When TlHf2AsSe2 [P-3m1, #164] is calculated with r²SCAN+rVV10, the ρ is 9.19 g/cm^3, the cohesive energy per atom is 5.16 eV/atom and the total DOS at the Fermi energy is 0.47 per eV per atom.

We ran r²SCAN+rVV10 on K6NaCu7Te7 [P63/m, #176] and found that its ρ is 4.61 g/cm^3, its decomposition energy ΔEd (compound minus competing phases) is 25 meV atom⁻¹ and its cohesive energy per atom is 3.19 eV/atom.

We ran r2SCAN on Zr3Re5Os [R-3, #148] and found that its ρ is 14.93 g/cm^3, its decomposition energy ΔEd (compound minus competing phases) is 2 meV atom⁻¹, its cohesive energy per atom is 7.41 eV/atom and its total DOS at the Fermi energy is 0.76 per eV per atom.

We ran r2SCAN on Sc27GeN25 [P4mm] and found that its ρ is 4.28 g/cm^3, its decomposition energy ΔEd (compound minus competing phases) is 35 meV atom⁻¹, its cohesive energy per atom is 6.45 eV/atom and its total DOS at the Fermi energy is 0.13 per eV per atom.